We ran SOGGA on the (010) surface of Cr2O3 (Immm) (7.7 Å film) (remark: not the ground state) and found that its ionization energy is 3.91 eV.

We ran r2SCAN+D3(BJ) on the (1 0 0) facet of ScZrTaO<sub>6</sub> (P4<sub>2</sub>nm) (4.8-Å-thick slab) and found that its ionization energy is 8.01 eV.

When a neutral Ca monovacancy in a sheet of Ca<sub>2</sub>MnBr<sub>6</sub> (27 atoms/cell) is calculated with LDA, the ionization energy is 6.99 eV.

We ran HSE06 on P substituting for S in a sheet of NbS2H (1 in 18) (remark: doubtful) and found that its ionization energy is 7.12 eV.

When the (0 1 0) facet of Rb<sub>2</sub>HOCl (P2<sub>1</sub>/m) (8.8-Å-thick slab) is calculated with LDA, the ionization energy is 4.86 eV.

When the (1 1 1) facet of Rb<sub>2</sub>ZrBr<sub>6</sub> (Fm-3m) (18.4-Å-thick slab) is calculated with r²SCAN, the ionization energy is 6.62 eV.

We ran r²SCAN on the (0 1 0) facet of MgCd<sub>2</sub>STe<sub>2</sub> (Cm) (11.0-Å-thick slab) and found that its ionization energy is 5.93 eV.

Experiment gives SiO2 (amorphous) an ionisation energy of 9.4 eV. We ran HSE06 on the (1 0 1) facet of α-cristobalite SiO<sub>2</sub> (P4<sub>1</sub>2<sub>1</sub>2) (12.3-Å-thick slab) and found that its ionization energy is 9.45 eV.